We ran DFT-LDA on Ca₂H₃PO₆ in #189 (ε_[0001] = +3.6%, uniaxial) and found that its cell volume per atom is 9.9 Å³/atom.